{"compound": "Th3NbSn3Sb2", "space_group": "No. 193", "method": "r2SCAN meta-GGA", "formation enthalpy [eV/atom]": -0.66}
{"compound": "DyIr2B2", "space_group": "No. 70", "method": "DFT (PBE)", "formation enthalpy [eV/atom]": -0.74}
{"compound": "Rb4Co3O8", "space_group": "No. 81", "method": "r2SCAN+U", "formation enthalpy [eV/atom]": -1.18}
{"compound": "C2NS2Br3", "space_group": "No. 11", "method": "r2SCAN+D4", "formation enthalpy [eV/atom]": 0.26}
{"compound": "SrGe2", "space_group": "No. 191", "method": "r2SCAN meta-GGA", "formation enthalpy [eV/atom]": -0.48}
{"compound": "HfTaCo", "space_group": "No. 70", "method": "DFT (PBE)", "formation enthalpy [eV/atom]": -0.24}
{"compound": "BSF", "space_group": "No. 160", "method": "rev-vdW-DF2", "formation enthalpy [eV/atom]": -1.52}
{"compound": "ordered RbBr0.5Cl0.5", "space_group": "No. 166", "method": "r2SCAN+rVV10", "formation enthalpy [eV/atom]": -2.13}
{"compound": "Rb2NbOCl5", "space_group": "I4mm", "method": "r2SCANh", "formation enthalpy [eV/atom]": -2.11}
{"compound": "AgCuS", "space_group": "Cmcm", "method": "r2SCAN meta-GGA", "formation enthalpy [eV/atom]": -0.18}
{"compound": "Mg2Cu3Si", "space_group": "No. 166", "method": "DFT (PBE)", "formation enthalpy [eV/atom]": -0.22}
{"compound": "Rb4Mn3F12", "space_group": "No. 65", "method": "r2SCAN+U", "formation enthalpy [eV/atom]": -3.01}
{"compound": "LuUCN", "space_group": "No. 123", "method": "r2SCAN meta-GGA", "formation enthalpy [eV/atom]": -1.14}
{"compound": "LaOs2Ir4B2", "space_group": "No. 139", "method": "DFT (PBE)", "formation enthalpy [eV/atom]": -0.30}
{"compound": "SbBO3", "space_group": "No. 160", "method": "r2SCAN+rVV10", "formation enthalpy [eV/atom]": -1.95}
{"compound": "K3MnO3", "space_group": "No. 2", "method": "r2SCAN meta-GGA", "formation enthalpy [eV/atom]": -1.72}
{"compound": "RbGdSe2", "space_group": "No. 166", "method": "r2SCAN meta-GGA", "formation enthalpy [eV/atom]": -2.00}
{"compound": "WO2(TeO3)", "space_group": "P-1", "method": "r2SCAN+D4", "formation enthalpy [eV/atom]": -1.78}
{"compound": "Pb2BiVO6", "space_group": "No. 36", "method": "r2SCAN meta-GGA", "formation enthalpy [eV/atom]": -1.80}
{"compound": "NiMnV2O6", "space_group": "No. 1", "method": "r2SCAN+U", "formation enthalpy [eV/atom]": -2.15}
{"compound": "Al3O4F", "space_group": "P-1", "method": "r2SCAN+rVV10", "formation enthalpy [eV/atom]": -3.43}
{"compound": "Ag2PS3", "space_group": "C2/m", "method": "r2SCAN+D4", "formation enthalpy [eV/atom]": -0.24}
{"compound": "Ca5Y2Ge2Si8", "space_group": "Amm2", "method": "r2SCAN meta-GGA", "formation enthalpy [eV/atom]": -0.58}
{"compound": "Rb2CuNiCl6", "space_group": "No. 139", "method": "r2SCAN+rVV10", "formation enthalpy [eV/atom]": -1.52}
{"compound": "Cr2O2(TeO3)", "space_group": "Ama2", "method": "r2SCAN+U", "formation enthalpy [eV/atom]": -1.74}
{"compound": "NaLi2MoF6", "space_group": "R3", "method": "r2SCAN meta-GGA", "formation enthalpy [eV/atom]": -2.91}
{"compound": "Ba2Pt", "space_group": "Pnnm", "method": "DFT (PBE)", "formation enthalpy [eV/atom]": -0.66}
{"compound": "Na2ZnSe2", "space_group": "No. 72", "method": "DFT (PBEsol)", "formation enthalpy [eV/atom]": -0.91}
{"compound": "La2Os4Be4I", "space_group": "No. 139", "method": "r2SCAN+rVV10", "formation enthalpy [eV/atom]": -0.34}
{"compound": "Sn2(BO3)Br", "space_group": "P321", "method": "DFT (PBE)", "formation enthalpy [eV/atom]": -1.60}
{"compound": "HgTe", "space_group": "No. 154", "method": "r2SCAN+D4", "formation enthalpy [eV/atom]": -0.16, "lab value": "HgTe (F-43m): formation enthalpy -33.9 kJ/mol, or -0.176 eV/atom (298 K)"}
{"compound": "La2Ir5B4", "space_group": "No. 69", "method": "DFT (PBE)", "formation enthalpy [eV/atom]": -0.71}